{"formula": "polar orthorhombic (Pca21) HfO2 with Sc on 6.25% of the cation sites and compensating vacancies on 1.56% of the O sites", "case": "(111) layer under equibiaxial strain of -3%, one Hf30Sc2O63 special quasi-random cell, domain-wall-free switching with interchange of spacer and polar sublayers", "xc": "PBEsol", "remark": "not checked against measurements", "polarization switching barrier [meV per formula unit]": 49.5, "energy of the switched state referenced to the as-built state, dopants staying on the same sites [meV per formula unit]": 18.8, "P_sp (half the switching charge along c) [μC/cm2]": 56.8}
{"formula": "β-Si3N4", "sg": "P6_3/m, no. 176", "case": "C at the N position complexed with a Si antisite on the N site, charge -1, spin 1/2, on the N site with 3 Si at a mean 1.73 Å and the N site with 3 Si at a mean 1.73 Å, about C1 symmetry, nucleus: Si with 3 N at 1.74 to 1.79 Å and 1 C at 1.86 Å, 2.79 Å from the atom with the most spin", "xc": "r²SCAN on HSE06 geometries", "remark": "this charge is never the stable one", "Voronoi atomic spin population ρ [electrons]": 0.072}
{"formula": "reaction AlH3(N(CH3)3)* → AlH3* + N(CH3)3* on Al/Rh-terminated RhAl(110) precovered with 15.8 Al per nm²", "case": "surface cell area 1.01 nm²", "xc": "harmonic transition-state theory on r²SCAN+rVV10//rev-vdW-DF2", "remark": "the same calculation in rev-vdW-DF2 missed its lab check on clean surfaces' barriers; the barrier may be too high, as the path starts above the reactants' lowest state; the surface itself rearranges; may be too fast, as any rise to the separated fragments isn't counted", "log10 of the reaction probability per incident gas molecule at 300 °C": -1.0}
{"formula": "amorphous InGaZnO_x (In/Ga/Zn molar ratio 5/1/6)", "case": "In atom (with a share of the trapped electrons; neighbours O at 2.14, 2.27, 2.34 and 2.42 Å; nearest metal Zn at 2.84 Å; 1.57 Å from the defect) at an O vacancy with one H 2.5 Å away (charge -1; as H on metal; the missing O was bonded to 2 In and 2 Zn; the metals nearest to the vacant site are In at 1.6 Å, In at 1.9 Å, In at 2.5 Å, Zn at 2.5 Å and Zn at 2.8 Å)", "xc": "HSE06 ΔSCF on r²SCAN geometries", "remark": "not checked against measurements; a learned potential made the glass; it may ionize in a larger cell; metals trap two of the electrons, and in HSE06 such forms are almost never as stable as charge +1; includes a lasting rearrangement of the glass; without the cell's charged background, about 0.2 eV higher per unit of positive charge", "In 3d XPS binding energy shift vs. the mean over In atoms in the defect-free film [eV]": -0.10}
{"formula": "4H-SiC", "sg": "P6_3mc, no. 186", "case": "F at the C position complexed with P at the C position, 4H polytype, charge +1, spin 1/2, on the quasi-cubic site of C and the quasi-cubic site of C, about C1 symmetry, nucleus: P with 4 Si at 2.16 to 2.24 Å, part of the defect, 3.54 Å from the atom with the most spin", "xc": "PBEsol on HSE06 geometries", "Voronoi atomic spin population ρ [electrons]": 0.022}
{"formula": "hexagonal La2O3", "case": "Y at the La position complexed with Zr at the La position, charge state 0, total spin 1/2, point group approx. Cs", "xc": "PBEsol on HSE06 geometries", "remark": "this charge is never the stable one", "N↑ − N↓ summed over all La atoms [electrons]": 0.41, "N↑ − N↓ summed over all O atoms [electrons]": 0.43, "N↑ − N↓ summed over all Y atoms [electrons]": 0.01, "N↑ − N↓ summed over all Zr atoms [electrons]": 0.15}
{"formula": "gaseous Gd(C13H23)3 (C13H23 has SMILES C=C(C=C([CH2-])C(C)(C)C)C(C)(C)C)", "case": "from the P-1 crystal, 2 f.u. per primitive cell, hypothetical, assumed isostructural with the Nd analogue", "xc": "rev-vdW-DF2", "molecular dipole moment [D]": 0.20, "average Gd–C bond length [Å]": 2.789}
{"formula": "dissociation of adsorbed HI into adsorbed H and I on Ru(0001) with 6.9 preadsorbed CH3 per nm²", "case": "surface cell area 1.02 nm²", "xc": "harmonic transition-state theory on r²SCAN+rVV10//rev-vdW-DF2", "remark": "the same calculation in rev-vdW-DF2 missed its lab check on clean surfaces' barriers; the saddle has no imaginary mode on a rigid slab; the saddle is mainly another motion than the bond's breaking", "lg(k_fwd/s⁻¹) at 200 °C": 9.1, "lg(k_fwd/s⁻¹) at 300 °C": 9.5, "lg(k_fwd/s⁻¹) at 400 °C": 9.8, "common logarithm of the rate constant of the back reaction in s⁻¹ per site, at 300 °C and unit coverages": -9.2}
{"formula": "(101)-oriented alpha-cristobalite SiO2 with 4.9 Q3 Si-OH surface sites per nm²", "case": "band of the wag of CH2 bonded to C and O (mixed with the umbrella of CH3 bonded to C; 3 modes per cell) at the reacting site after the step O-H* + Hf(OEt)4 → O-Hf(OEt)3* + EtOH, cell area 1.6 nm²", "xc": "rev-vdW-DF2", "remark": "such values missed their lab check in r2SCAN+rVV10; the product may have lower forms", "mean harmonic wavenumber weighted by IR intensity [1/cm]": 1357}
{"formula": "amorphous HfO2 with 6.7 OH/nm²", "case": "band of the O-H stretch of hydrogen-bonded OH bonded to two Hf (one mode per cell) at the reacting site before the step O-H* + MoO2Cl2 → O-MoO2Cl* + HCl, cell area 1.2 nm²", "xc": "rev-vdW-DF2", "remark": "such values missed their lab check in r2SCAN+rVV10; one small patch, and a learned potential made the glass", "harmonic frequency [1/cm]": 3329}
{"formula": "product adduct in the gas-phase ligand-exchange reaction of InF3 with BBr3 to give InBrF2 and BBr2F", "case": "in the singlet electronic state", "xc": "PBE0-D3(BJ)//ωB97X-D3(BJ)", "remark": "not checked against measurements", "relative enthalpy at 298 K (vs. separated reactants) [kJ mol⁻¹]": -220.3}
{"formula": "Si2N2O", "sg": "Cmc2_1, no. 36", "case": "B at the Si position, net magnetization 2 μB (q = +1), 1 μB (q = 0)", "xc": "r²SCAN", "remark": "one charge would lose its carrier to a band; this method missed its lab check", "ε(+/0) − E_v [eV]": -0.18, "E_c − ε(+/0) [eV]": 5.81}
{"formula": "third transition state for cleavage of the Ti–O bond in the TiO2 cluster model Ti(OH)3-OTi(OH)3 by HF2⁻ in aqueous solution", "case": "1 further explicit water, etchant at 1 mol/L, a path on which the metal first binds the new group; at this point: Ti-O breaks", "xc": "B3LYP-D4/C-PCM", "Ti-O bond distance (bond to the leaving group) [Å]": 3.039, "unsigned wavenumber of the imaginary mode [1/cm]": 40}
{"formula": "bare GaAs (110) substrate", "case": "C atom (bonded to H and 2 O) of intact adsorbed HCOOH, adsorbed at a surface density of 0.74 × 10¹⁴ per cm²", "xc": "r²SCAN ΔSCF on r²SCAN+rVV10 geometries", "remark": "not checked against measurements; less sure, as electrons probably drifted into a level that the hole pulls down", "C 1s BE relative to that of C coordinated to H and 2 O in HCOOH vapor [eV]": -2.23, "final-state (screening) contribution to the C 1s binding-energy shift relative to C bonded to H and 2 O in gaseous HCOOH [eV]": -3.83}
{"formula": "reaction Ni(CH2CHCH2)(Cp)* → Ni(CH2CHCH)(Cp)* + H* on Si-terminated NiSi2(111) precovered with 5.2 I per nm²", "case": "surface cell area 1.15 nm²", "xc": "optB88-vdW//rev-vdW-DF2", "remark": "the same calculation in rev-vdW-DF2 missed its lab check on clean surfaces' barriers; the barrier may be too high, as the path starts above the reactants' lowest state; the barrier may be too low, as DFT didn't follow the whole path", "activation energy from the adsorbed reactant [eV]": 0.94}
{"formula": "amorphous InGaZnO_x (In/Ga/Zn molar ratio 3/2/1)", "case": "In atom (neighbours O at 2.08, 2.09, 2.14 and 2.15 Å; nearest metal Ga at 3.04 Å; 1.94 Å from the defect) at an O vacancy with one H 3.3 Å away (charge 0; as H on metal; the missing O was bonded to 1 Ga and 3 Zn; the metals nearest to the vacant site are Ga at 1.7 Å, In at 1.9 Å, Zn at 2.2 Å, Ga at 3.3 Å and In at 3.8 Å)", "xc": "LAK on r²SCAN geometries", "remark": "not checked against measurements; a learned potential made the glass; the isotropic part lacks core polarization; this form is never the stable one in HSE06", "A_iso(¹¹⁵In) [MHz]": 1499, "principal value of A(¹¹⁵In) with the smallest magnitude [MHz]": 1436, "principal ¹¹⁵In hyperfine coupling constant of intermediate magnitude [MHz]": 1439, "A_max(¹¹⁵In) (hyperfine principal value of largest magnitude) [MHz]": 1623}
{"formula": "gaseous CuCl(CO)", "case": "name: carbonylchlorocopper", "xc": "binary-encounter-Bethe (BEB) theory on G0W0 levels//ωB97X-D3(BJ)", "remark": "not checked against measurements", "maximum total electron-impact ionization cross section [Å²]": 9.46, "peak position of the electron-impact ionization cross section [eV]": 98}
{"formula": "reaction Si2H6* → 2 SiH3* on Ni-terminated δ-Ni2Si(100) (axes b < a < c) precovered with 2.9 PF3 per nm²", "case": "surface cell area 1.05 nm²", "xc": "r²SCAN+rVV10//rev-vdW-DF2", "remark": "the same calculation in rev-vdW-DF2 missed its lab check on clean surfaces' barriers; the layer rearranges into a higher form than its reference, and a lower one may exist; the barrier may be too high, as the path starts above the reactants' lowest state; the saddle has no imaginary mode on a rigid slab; the barrier may be too low, as DFT didn't follow the whole path; an earlier saddle may be higher", "reverse barrier referenced to the products adsorbed separately [eV]": 1.60}
{"formula": "amorphous InGaZnO_x (In/Ga/Zn molar ratio 1/3/2)", "case": "O atom (bonded to 2 Ga and 1 Zn; 2.06 Å from the defect) at an O vacancy holding two H (charge +2; as one H on metal and a hydroxyl; the missing O was bonded to 1 Ga and 3 Zn; nearest metals Zn at 1.8 Å, Zn at 1.9 Å, Ga at 2.2 Å, Zn at 2.9 Å and Ga at 3.3 Å)", "xc": "HSE06 on r²SCAN geometries", "remark": "such values missed their lab check; a learned potential made the glass", "nuclear quadrupole coupling constant C_Q of ¹⁷O [MHz]": 4.89}
{"formula": "amorphous InGaZnO_x (In/Ga/Zn molar ratio 3/1/1)", "case": "O atom (bonded to 2 In and 1 Ga at 1.83 to 2.25 Å), pristine structure from quench run 5", "xc": "r²SCAN", "remark": "such values missed their lab check; a learned potential made the glass", "nuclear quadrupole coupling constant C_Q of ¹⁷O [MHz]": -5.44, "asymmetry parameter of the nuclear quadrupole interaction": 0.24}
{"formula": "hydroxylated monoclinic ZrO2(-111), with 4.5 bridging OH per nm²", "case": "Cl atom (bonded to Ta, and to Zr of the surface) of intact adsorbed TaCl5, coverage 0.75 per nm²", "xc": "r²SCAN+rVV10", "remark": "a bond of the surface opens", "bond distance R(Cl–Ta) [Å]": 2.53, "interatomic distance of the Cl-Zr bond (adsorbate to substrate) [Å]": 2.80, "z coordinate relative to the highest non-hydrogen atom of the slab without adsorbate [Å]": 1.5}
{"formula": "GaN", "case": "As at the N position complexed with F at the N position, net magnetization 1 μB (q = +1), 0 μB (q = 0)", "xc": "HSE06", "remark": "one charge is never the lowest (negative U); such barriers missed their lab check, and real ones can be far lower", "classical barrier to electron trapping by the defect in charge state +1, from configuration-coordinate curves [eV]": 0.01, "ΔE_b for e⁻ capture (Marcus), initial charge state +1 [eV]": 0.02, "Marcus barrier for hole capture in charge state 0 [eV]": 0.23}
{"formula": "amorphous InGaZnO_x (In/Ga/Zn molar ratio 1/3/6)", "case": "Zn atom (bonded to 4 O; 2.62 Å from the defect) at an O vacancy holding one H (charge -1; as H on metal; the missing O was bonded to 1 Ga and 3 Zn; nearest metals Zn at 1.5 Å, Ga at 1.7 Å, Zn at 2.0 Å, Zn at 2.3 Å and Ga at 3.5 Å)", "xc": "r²SCAN", "remark": "such values missed their lab check; a learned potential made the glass; metals trap two of the electrons, and in HSE06 such forms are almost never as stable as charge +1", "zinc-67 quadrupolar coupling C_Q [MHz]": 21.7, "asymmetry parameter of the nuclear quadrupole interaction": 0.55}
{"formula": "Ni2Al3", "sg": "P-3m1, no. 164", "case": "vacancy-mediated migration of Cd, Al-site substitutional–vacancy pair, vacancy also on the Al site", "xc": "PBEsol on r²SCAN geometries", "remark": "the same calculation in r2SCAN missed its lab check; an upper bound", "activation energy for diffusion with a frozen-in vacancy concentration [eV]": 0.57}
{"formula": "individual Au adatom on Ir(111) at +1.5% (tensile) in-plane biaxial strain", "xc": "transition-state theory on PBEsol with r²SCAN+rVV10's prefactor", "remark": "not checked against measurements", "Γ_hop per path in the easiest direction at 25 °C [s⁻¹]": 9.4e+08, "Γ_hop per path in the easiest direction at 100 °C [s⁻¹]": 4e+09, "Γ_hop per path in the easiest direction at 250 °C [s⁻¹]": 2.1e+10, "Γ_hop per path in the easiest direction at 400 °C [s⁻¹]": 5.2e+10}
{"formula": "the reactant complex of the gas-phase protolysis Al(CH3O)Cl2 + CH3OH → Al(CH3O)2Cl + HCl", "case": "singlet", "xc": "PBE0-D3(BJ)//ωB97X-D3(BJ)", "remark": "not checked against measurements", "relative enthalpy at 298 K (vs. separated reactants) [kJ mol⁻¹]": -118.4}
{"formula": "amorphous InGaZnO_x (In/Ga/Zn molar ratio 1/4/1)", "case": "O atom (bonded to 1 In, 1 Ga and 2 Zn; 3.32 Å from the defect) at an O vacancy holding one H (charge -1; as H on metal; the missing O was bonded to 2 Ga; nearest metals Ga at 1.9 Å, Ga at 2.3 Å, Zn at 2.6 Å, Ga at 2.9 Å and Zn at 3.0 Å)", "xc": "r²SCAN", "remark": "not checked against measurements; a learned potential made the glass; metals trap two of the electrons, and in HSE06 such forms are almost never as stable as charge +1; without the cell's charged background, about 0.2 eV higher per unit of positive charge; with the core hole its sign may differ", "O 1s XPS binding energy shift (initial-state approximation) referenced to the mean of all O sites in the defect-free film [eV]": -0.40, "defect-induced initial-state shift in the O 1s binding energy of the same atom [eV]": 0.08}
{"formula": "Si–O bond cleavage in Si(OH)F2-OSiH3 (SiO2 cluster model) by HF with H3PO4 in aqueous solution", "case": "1 M pre-complexed etchant, +3 explicit H2O, associative route", "xc": "r²SCAN-D4/SMD//B3LYP-D4", "remark": "this method missed its lab check", "largest free energy barrier at 25 °C measured from the reactants or any preceding minimum [kJ mol⁻¹]": 32.2, "log10 of the per-bond transition state theory rate in s⁻¹ at 25 °C with 1 M preformed etchant complex": 7.2}
{"formula": "ZnTe (F-43m) at a substitutional Br doping level of 5.6×10²⁰ cm⁻³ (Te-site dopant fraction x = 3.12%)", "case": "non-SOC calculation, ordered array of charge-neutral dopants, undoped r2SCAN+rVV10 cell parameters", "xc": "TASK on r²SCAN geometries", "remark": "the same calculation in HSE06 missed its lab check; the sampled k-points may miss some valleys", "upward shift of the absorption onset energy (pristine host, same electron density, uniform neutralising background) [eV]": 0.506, "Drude effective mass of the pure host with as many conduction electrons on a homogeneous positive background [m_e]": 0.269, "unscreened ħω_p (undoped host, same electron count, jellium background) [eV]": 1.69}
{"formula": "gas-phase protolysis Pt(CH3)(cod)I + HI → Pt(cod)I2 + CH4", "case": "cod: 1,5-cyclooctadiene", "xc": "transition-state theory with Eckart tunneling on r²SCAN-D4//ωB97X-D3(BJ)", "remark": "the same calculation in ωB97M-V missed its lab check on rates", "log10 of the high-pressure-limit rate constant (cm³ molecule⁻¹ s⁻¹) at 100 °C": -20.1, "log10 of the high-pressure-limit rate constant (cm³ molecule⁻¹ s⁻¹) at 200 °C": -19.0, "log10 of the high-pressure-limit rate constant (cm³ molecule⁻¹ s⁻¹) at 300 °C": -18.2, "log10 of the high-pressure-limit rate constant (cm³ molecule⁻¹ s⁻¹) at 400 °C": -17.6}
{"formula": "HfZrO4", "sg": "Pc, no. 7", "case": "Ta at the Hf position complexed with an O vacancy defect, polar orthorhombic phase, Hf and Zr in alternate (001) planes, charge -2, spin 1/2, on the O site with 1 Hf and 2 Zr at a mean 2.11 Å, about C1 symmetry, nucleus: O with 2 Zr at 2.08 to 2.20 Å, 1 Hf at 2.15 Å and 1 Ta at 2.38 Å, 2.38 Å from the atom with the most spin", "xc": "PBEsol on HSE06 geometries", "isotropic part of the ¹⁷O hyperfine tensor [MHz]": -4.66, "¹⁷O dipolar hyperfine coupling T (A∥ = a_iso + 2T) [MHz]": -2.87, "¹⁷O nuclear quadrupole coupling e²Qq/h [MHz]": -1.57, "Voronoi atomic spin population ρ [electrons]": 0.038}
{"formula": "non-crystalline SiO2 layer over a non-crystalline InGaZnO4 underlayer", "case": "Ga atom (bonded to 4 O at 1.80 to 1.88 Å; bonded to the added O; 2.9 Å into the amorphous InGaZnO4 from the interface) at interstitial O (charge 0; 1.7 Å into the amorphous InGaZnO4 from the interface) in a stack", "xc": "HSE06", "remark": "one small model of the interface", "ground-state IAO charge of Ga [e]": 1.06}